Computed values

compound	method	result
C transfer between bridging O atoms on the same Si⁴⁺ (Si–O–Si angles 119° and 138°) around site 1 in a-SiO2 model A	PET-MAD (a learned potential)	energy of formation relative to the atom in the silicon crystal 3.88 eV; ΔE of the hop 0.813 eV
elementary P diffusion step along the O–Si⁴⁺–O linkage around site 23 (θ(Si–O–Si) = 140°, 130°) at the model C Si(110)–SiO2 interface	PET-MAD (a learned potential)	energy of formation relative to the atom in the silicon crystal 4.30 eV; ΔE of the hop -0.445 eV
Si diffusion step along Si⁰–Si³⁺–O in SiO2/Si(111) interface model A (entry 12, d(Si–Si) = 2.39 Å, ∠Si–O–Si = 133°)	PET-MAD (a learned potential)	energy of formation relative to the atom in the silicon crystal 3.97 eV; migration energy barrier 0.205 eV
Ge hopping along Si³⁺-Si³⁺-O at a Si(110)/SiO2 interface, model H (entry 10: Si-Si 2.32 Å, Si-O-Si 122°) at +4.0% strain	hybrid DFT (HSE06)	energy of formation relative to the atom in the silicon crystal 3.07 eV; ΔE of the hop 0.230 eV